First-principles data

Task: estimate the PBE result for the (10-10) surface plane of WN (P6_3/mmc) (7.3 Å slab) (remark: doubtful: it includes the strain energy of another functional's geometry).
Answer: surface energy 1.98 J/m²

Task: estimate the HSE06+D3(BJ) result for a two-dimensional structure of Sb2Se3 (Pnma) (2 monolayers).
Answer: calculated band gap 1.21 eV
In the lab, bulk Sb2Se3 (Pnma) shows a band gap of 1.2 eV (300 K).

Task: estimate the r²SCAN result for the (11-20) surface of GaAlNAs (P3m1) (3.6 Å film).
Answer: ionization potential 5.74 eV

Q: What does PET-OMAD-S (machine-learned potential) give for a neutral Ag vacancy (VAg) in CuAl2-type AgIn2 (supercell size: 24 atoms, chemical potential limit: Ag-rich)?
A: The defect formation energy is 0.41 eV.

Task: estimate the PBEsol result for the (0001) surface plane of alpha-Ti (9.3 Å slab).
Answer: work function 3.92 eV
Experimentally, it has a work function of 4.45 eV (hcp, (0001) face).

Q: What does PBE give for Zn2SSe (P-4m2)?
A: The volume is 21.7 Å³ per atom.

Q: What does r²SCAN give for Zr2RuPtNi2Si4 (C222)?
A: The volume is 14.6 Å³ per atom.

Task: estimate the r2SCAN+D3(BJ) result for a neutral F vacancy (VF) in strontiofluorite (SrF2) (24 atoms per supercell).
Answer: net spin moment of the cell 1 μB and largest spin moment on one atom 0.029 μB

Q: What does r²SCAN give for the (11-20) surface plane of K4HgP2 (R-3m) (11.2 Å slab)?
A: The ionization potential is 2.73 eV.

Task: estimate the BLYP result for monoclinic KO3Cl (P21/m) (remark: doubtful: it includes the strain energy of another functional's geometry).
Answer: energy of formation -0.66 eV per atom
Experimentally, KO3Cl (P21/m) has a formation enthalpy of -397.73 kJ/mol (298.15 K).

Q: What does PBE give for neutral H at an interstitial site (H_i) in Zn4SnSiO8 (F-43m) (28 atoms per supercell)?
A: The calculated widest gap near the Fermi level is 1.156 eV and the calculated gap between filled and empty levels is 0.000 eV.

Task: estimate the r²SCAN result for a neutral N vacancy (VN) in TiNbCN (R3m) (28 atoms per supercell).
Answer: density of states within about 0.4 eV of the Fermi level 0.361 states/eV per atom